Simulation summary

Q: What does optB86b-vdW give for IrAs3 (Im-3)?
A: The calculated smallest direct gap is 0.07 eV.

Task: estimate the r2SCAN-L result for Na2ZnGe2S6 (Cc).
Answer: calculated smallest direct gap 2.53 eV
In the lab, it shows a band gap of 3.25 eV.